Within AM05, Ge3C (P-3m1) is found to have a formation energy of 0.54 eV per atom.
Li2SrGeS4 (I-42m) was studied in PBE+D3, where its hole effective mass (harmonic mean over directions) equals 0.804 m₀.
Within PBE, CoAg (R-3m) (6 GPa) is found to have a length of lattice vector a of 2.683 Å, a cell length c of 13.43 Å, a D_calc of 9.924 g/cm3, a mean nearest-neighbor separation of 2.683 Å, a shortest bond length from Ag to its first coordination sphere of 2.683 Å and a maximum distance from Ag to its first-shell neighbors of 2.723 Å.
Within PBE, DyPtBi (F-43m) (-2.25% biaxial strain in the (001) plane) (remark: doubtful: the cells may be in different spin or electronic states, so their differences needn't come from the stated change) is found to have a density of states within about 0.2 eV of the Fermi energy of 2.080 states/eV per atom, an avg. Fermi velocity vF of 0.761 10⁵ m/s, an electron spin polarization in an energy window around EF of -89.04 %, a max. atomic spin moment ms of 4.649 μ_B and a strain energy Es of -22.90 meV per atom.